| Formula | Space group | Case | Theory | Computed direct band gap [eV] |
|---|---|---|---|---|
| C₂₆H₁₆S₂ | P2₁/c | - | HSE06+D3 | 3.160 |
| C₈H₄Cl₂N₂ | C2/c | at 2 GPa | r2SCAN+D3(BJ) | 2.626 |